glassy In2O3, O atom (bonded to 3 In; 3.67 Å from the defect) at interstitial H (charge +1; as a hydroxyl; nearest metals In at 2.6 Å, In at 2.6 Å, In at 2.9 Å, In at 3.0 Å and In at 3.2 Å) / r2SCAN meta-GGA (remark: not checked against measurements; a learned potential made the glass; without the cell's charged background, about 0.2 eV higher per unit of positive charge; with the core hole its sign may differ) / initial-state O 1s binding energy relative to the average for oxygen in the defect-free film -0.24 eV / O 1s binding energy shift in the initial-state approximation, relative to the same atom without the defect 0.24 eV